DFT results

[DFT-PBE] Y2Ag2MgSn (P3m1), 2 + 2 superlattice: formation enthalpy = -0.38 eV per atom
[DFT-PBEsol] Ge1 Hf1 Si1 Ti1 (Pm): formation enthalpy = -0.78 eV per atom
[vdW-DF2] In1 Sc1 Y1 (P3m1), (2,2) superlattice (remark: doubtful: it includes the strain energy of another functional's geometry): formation enthalpy = -0.24 eV per atom
[PW91] Al2 P1 Sb1 (R3m) (remark: doubtful: it includes the strain energy of another functional's geometry): formation enthalpy = -0.36 eV per atom
[PBE+D3] Sb2 Se1 Te2, ultrathin sheet (remark: doubtful: it includes the strain energy of another functional's geometry): formation enthalpy = -0.09 eV per atom
[DFT-PBE] chalcopyrite CuGaS₂ (I4̄2d): formation enthalpy = -0.59 eV per atom
[DFT (LDA)] Ge2 Hf1 Ti1 (Amm2): formation enthalpy = -0.54 eV per atom
[DFT-PBE] Si4 Ta1 Ti1 Zr2 (Pm), (2,2) superlattice (remark: doubtful: it includes the strain energy of another functional's geometry): formation enthalpy = -0.76 eV per atom
[MACE-MPA-0 (machine-learned potential)] La1 Lu2 O6 Sc1 (P3m1), (2,2) superlattice: formation enthalpy = -3.60 eV per atom
[DFT-PBE] WRuIr2 (Pmm2) (remark: doubtful: it includes the strain energy of another functional's geometry): formation enthalpy = -0.24 eV per atom
[PBE+D3(BJ)] Mo2 S1 Se2 Te1 (R3m), (2,2) superlattice: formation enthalpy = -0.62 eV per atom
[DFT-PBE] Cd1 Mg1 Pb1 Te4 Zn1 (Cm), (2,2) superlattice: formation enthalpy = -0.47 eV per atom
[PET-OMAD-S (machine-learned potential)] As1 Nb1 P1 V1 (Imm2): formation enthalpy = -0.83 eV per atom
[DFT-PBE] C1 Hf1 N1 Zr1 (P3m1), (3,3) superlattice: formation enthalpy = -1.23 eV per atom
[DFT (LDA)] S1 Se2 Te1 Zn4 (P3m1), (1,1) superlattice: formation enthalpy = -0.62 eV per atom
[DFT-PBEsol] Co1 Ni1 Pd1 (P3m1): formation enthalpy = 0.08 eV per atom
[DFT (r2SCAN)] AgAlSeS (P-4), 2 + 2 superlattice (remark: doubtful: it includes the strain energy of another functional's geometry): formation enthalpy = -0.82 eV per atom
[DFT-PBEsol] Hf1 O3 Pb1 (P4mm): formation enthalpy = -2.65 eV per atom
[DFT (r2SCAN)] Mn3 Sn2 V3 (P6̄m2) (remark: doubtful: it includes the strain energy of another functional's geometry): formation enthalpy = 0.06 eV per atom
[PET-OMAD-S+D3(BJ) (machine-learned potential)] Li2 Na1 Rb1 Se4 (P3̄m1), (2,2) superlattice: formation enthalpy = -0.74 eV per atom
[DFT (LDA)] Ge3 S2 Se2 Sn1 (Pm) (remark: doubtful: it includes the strain energy of another functional's geometry): formation enthalpy = -0.32 eV per atom
[DFT-PBE] CoPd (P-6m2): formation enthalpy = 0.10 eV per atom
[DFT (r2SCAN)] Ge1 Sc1 Si1 V1 (P2₁), (2,2) superlattice (remark: doubtful: it includes the strain energy of another functional's geometry): formation enthalpy = -0.56 eV per atom
[MS2] C2 Hf1 Si1 (P6₃mc) (remark: doubtful: it includes the strain energy of another functional's geometry): formation enthalpy = -0.01 eV per atom
[vdW-DF-cx] WSiC2 (P63mc) (remark: doubtful: it includes the strain energy of another functional's geometry): formation enthalpy = 0.33 eV per atom
[PET-OMat-S (machine-learned potential)] ZrTiSi2 (Pmn21): formation enthalpy = -0.84 eV per atom
[SCAN] Cd1 S1 Se1 Zn1 (P3m1) (remark: doubtful: it includes the strain energy of another functional's geometry): formation enthalpy = -0.78 eV per atom
[PBE+D3(BJ)] Hf2 S2 Se1 Te1 (P3m1), (3,3) superlattice: formation enthalpy = -1.38 eV per atom
[PET-OMAD-S (machine-learned potential)] h-ScN (P6₃/mmc): formation enthalpy = -1.97 eV per atom [observed: ScN (Fm-3m): formation enthalpy = -285 kJ/mol (298 K)]
[DFT-PBE] Hg1 S1 Se1 Zn1 (R3m), (1,1) superlattice: formation enthalpy = -0.40 eV per atom
[DFT-PBEsol] CsSnClI2 (Pmmm): formation enthalpy = -1.21 eV per atom
[DFT (r2SCAN)] HfSTe (P3m1) (remark: doubtful: it includes the strain energy of another functional's geometry): formation enthalpy = -1.38 eV per atom